According to DFT-r2SCAN, Cu3Rh2Pt intermetallic (P3m1, no. 156) (on the lattice of Ru3Rh2Pt) has a mean nearest-neighbour distance of 2.655 Å and an average Cu-site bond length (12 nearest neighbors) of 2.677 Å.